Computed values

- Y3RuGe2 (Pnma, No. 62): DFT-r2SCAN ρ_calc 6.17 g/cm^3, E_hull (compound itself excluded from the hull) 46 meV per atom, atomization energy per atom 5.21 eV atom⁻¹, density of states at the Fermi level 0.58 per eV per atom
- ThCr2Si2-type LaCo2Si2: DFT-r2SCAN ρ_calc 6.40 g/cm^3, E_hull (compound itself excluded from the hull) -67 meV per atom, atomization energy per atom 5.20 eV atom⁻¹, density of states at the Fermi level 0.58 per eV per atom
- ThAsTe (P4/nmm, No. 129): DFT-r2SCAN ρ_calc 8.68 g/cm^3, E_hull (compound itself excluded from the hull) 11 meV per atom, atomization energy per atom 5.05 eV atom⁻¹, density of states at the Fermi level 0.22 per eV per atom
- ordered ZnSe0.8S0.2 (R3m, No. 160): DFT-r2SCAN ρ_calc 5.07 g/cm^3, E_hull (compound itself excluded from the hull) 8 meV per atom, atomization energy per atom 2.91 eV atom⁻¹
- Y2In2Se (R-3m, No. 166): DFT-r2SCAN ρ_calc 5.77 g/cm^3, E_hull (compound itself excluded from the hull) 245 meV per atom, atomization energy per atom 4.05 eV atom⁻¹, density of states at the Fermi level 0.58 per eV per atom
- Y2CuTe (Cmcm, No. 63): DFT-r2SCAN ρ_calc 5.99 g/cm^3, E_hull (compound itself excluded from the hull) 48 meV per atom, atomization energy per atom 4.47 eV atom⁻¹, density of states at the Fermi level 0.46 per eV per atom
- Ca3Ag6In5 (Immm, No. 71): DFT-r2SCAN ρ_calc 6.91 g/cm^3, E_hull (compound itself excluded from the hull) 18 meV per atom, atomization energy per atom 2.87 eV atom⁻¹, density of states at the Fermi level 0.41 per eV per atom
- 2H-WS2 (P63/mmc): r²SCAN+rVV10 ρ_calc 7.58 g/cm^3, E_hull (compound itself excluded from the hull) -916 meV per atom, atomization energy per atom 5.77 eV atom⁻¹; vs experimental value: density = 7.5 g/cm³ (C7), cohesive energy = 5.78 eV per atom
- Zr8N5 (R-3m): DFT-r2SCAN ρ_calc 6.83 g/cm^3, E_hull (compound itself excluded from the hull) 32 meV per atom, atomization energy per atom 6.87 eV atom⁻¹, density of states at the Fermi level 0.53 per eV per atom
- ZnSc2S4 (Fd-3m, No. 227): r²SCAN+rVV10 ρ_calc 3.29 g/cm^3, E_hull (compound itself excluded from the hull) 2 meV per atom, atomization energy per atom 5.06 eV atom⁻¹
- AlSiSe3 (R-3, No. 148): DFT-r2SCAN ρ_calc 4.10 g/cm^3, E_hull (compound itself excluded from the hull) 13 meV per atom, atomization energy per atom 3.90 eV atom⁻¹
- Hf2AlC MAX phase (P63/mmc): DFT-r2SCAN ρ_calc 9.94 g/cm^3, E_hull (compound itself excluded from the hull) 24 meV per atom, atomization energy per atom 6.80 eV atom⁻¹, density of states at the Fermi level 0.27 per eV per atom; vs experimental value: density = 9.94 g/cm³ (theoretical density from lattice parameters)
- Ba4PdO6 (R-3c, No. 167): DFT-r2SCAN ρ_calc 6.51 g/cm^3, E_hull (compound itself excluded from the hull) -12 meV per atom, atomization energy per atom 4.98 eV atom⁻¹
- Tm4HgS2 (Cmcm, No. 63): DFT-r2SCAN ρ_calc 9.63 g/cm^3, E_hull (compound itself excluded from the hull) -1 meV per atom, density of states at the Fermi level 0.55 per eV per atom
- PrSmTe3 (Pnma): DFT-r2SCAN ρ_calc 6.83 g/cm^3, E_hull (compound itself excluded from the hull) -9 meV per atom
- Ba3FeNb2O9 (C2/m, No. 12): r²SCAN+U ρ_calc 6.36 g/cm^3
- V4WCr (Cmmm, No. 65): DFT-r2SCAN ρ_calc 8.95 g/cm^3, E_hull (compound itself excluded from the hull) 35 meV per atom, atomization energy per atom 5.02 eV atom⁻¹, density of states at the Fermi level 0.89 per eV per atom
- ordered Mg0.4Cd0.6Se (Cmc2_1, No. 36): r²SCAN+rVV10 ρ_calc 4.73 g/cm^3, E_hull (compound itself excluded from the hull) 10 meV per atom, atomization energy per atom 3.13 eV atom⁻¹
- BaY2S4 (Pnma): DFT-r2SCAN ρ_calc 4.07 g/cm^3, E_hull (compound itself excluded from the hull) -74 meV per atom, atomization energy per atom 5.64 eV atom⁻¹; vs experimental value: density = 4.1 g/cm³ (CaFe2O4 type, pycnometry)
- TiWO4 (I4_1/amd, No. 141): r²SCAN+U ρ_calc 8.43 g/cm^3, E_hull (compound itself excluded from the hull) 127 meV per atom
- Ti4CoBi2 (I4/mcm, No. 140): DFT-r2SCAN ρ_calc 8.18 g/cm^3, E_hull (compound itself excluded from the hull) -31 meV per atom, atomization energy per atom 4.33 eV atom⁻¹, density of states at the Fermi level 0.53 per eV per atom
- ordered Ba0.25Sr0.75SnO3 (Pm, No. 6): DFT-r2SCAN ρ_calc 6.57 g/cm^3, E_hull (compound itself excluded from the hull) 10 meV per atom, atomization energy per atom 5.19 eV atom⁻¹
- Bi4InTe7 (P-3m1, No. 164): r²SCAN+rVV10 ρ_calc 7.50 g/cm^3, E_hull (compound itself excluded from the hull) 19 meV per atom, atomization energy per atom 2.81 eV atom⁻¹, density of states at the Fermi level 0.33 per eV per atom
- Y4ZnSi3 (Pmm2, No. 25): DFT-r2SCAN ρ_calc 4.70 g/cm^3, E_hull (compound itself excluded from the hull) 5 meV per atom, atomization energy per atom 4.78 eV atom⁻¹, density of states at the Fermi level 0.48 per eV per atom